Computed values

1. Li5Ni2CoMn2O10 (P1): r²SCAN+U+rVV10 compression modulus 141 GPa
2. La2InBi4 (P-4m2): r²SCAN+rVV10 compression modulus 50 GPa
3. Cu8Ga7RhO16 (P1): r2SCAN compression modulus 71 GPa
4. Ca3Cu4Sn4 (Immm): r2SCAN compression modulus 65 GPa
5. RuZn16Sn15As24N8 (P1): r2SCAN compression modulus 76 GPa
6. GdFe3Al9 (C2/m): r2SCAN compression modulus 110 GPa
7. Bi7CoAl8(BO3)16 (C2): r2SCAN compression modulus 30 GPa
8. Mn2Te3O8 (C2/c): r²SCAN+rVV10 compression modulus 49 GPa